DFT results

Crystal; Space group; System; Theory; Result
PbGe₂Se₂Te; P3m1; -; r²SCAN0; computed smallest valence-to-conduction band gap at the same k-point 1.718 eV
BSiPN₄; R3; -; HSE03; computed smallest valence-to-conduction band gap at the same k-point 5.851 eV
ZnTl₃AsSe₄; P1; (001) in-plane biaxial strain of +0.5%; HSEsol; computed smallest valence-to-conduction band gap at the same k-point 0.682 eV
CsB3S5; P1; -; HSE06; computed smallest valence-to-conduction band gap at the same k-point 3.578 eV
Sn₂PtS₃Se₃; P3m1; -1% [11̄00] uniaxial strain; TPSSh; computed smallest valence-to-conduction band gap at the same k-point 1.810 eV
hafnium titanium oxide HfTiO₄; Pm; cell parameters taken from HfZrO₄; GW (G₀W₀@PBE); computed smallest valence-to-conduction band gap at the same k-point 3.881 eV
C₁₀H₂I₂O₂S₂; C2/c; -; HSE06+D3; "computed smallest valence-to-conduction band gap at the same k-point 1.686 eV; hole conductivity effective mass (directional harmonic mean) 2.159 mₑ"
Ge6S3Se2Te; Cm; +2.4% biaxial strain in the (001) plane; HSE06; computed smallest valence-to-conduction band gap at the same k-point 0.472 eV